| compound | space group | method | specific surface energy [J/m^2] |
|---|---|---|---|
| Y2MoN4(112) surface | Pnma, no. 62 | DFT (r2SCAN) | 1.50 |